{"compound": "hexagonal perovskite MgBa3Sb2O9", "method": "r2SCAN+D3", "remark": "of the electrons alone, at long wavelengths", "index of refraction": 1.92, "optical anisotropy Δn": 0.0281}
{"compound": "Ta4AlC3", "space_group": "P63/mmc", "method": "DFT (PBEsol)", "second-order elastic constant C33 [GPa]": 390, "second-order elastic constant C44 [GPa]": 184, "second-order elastic constant C66 [GPa]": 153}
{"compound": "half-Heusler titanium cobalt antimonide", "method": "rVV10", "formation energy [eV per atom]": -0.56}
{"compound": "thiospinel manganese thiochromite", "method": "SCAN", "formation energy [eV per atom]": -1.11}